{"compound": "monoclinic HfO2", "space_group": "P21/c", "system": "complex of a S substitutional on O and a missing O atom, charge +1, spin 1/2, on the O site with 3 Hf at a mean 2.08 Å and the O site with 3 Hf at a mean 2.08 Å, about C1 symmetry, nucleus: Hf with 7 O at 2.04 to 2.24 Å, 3.89 Å from the atom with the most spin", "method": "HSE06 hybrid DFT", "remark": "hardly checked against measurements for such a metal; the orbital term is left out, and may be large; the isotropic part lacks core polarization", "¹⁷⁷Hf principal hyperfine coupling constant (smallest in magnitude) [MHz]": 12.5, "intermediate-magnitude principal value of the ¹⁷⁷Hf hyperfine tensor [MHz]": 13.2, "hafnium-177 hyperfine interaction tensor eigenvalue farthest from zero [MHz]": 13.9}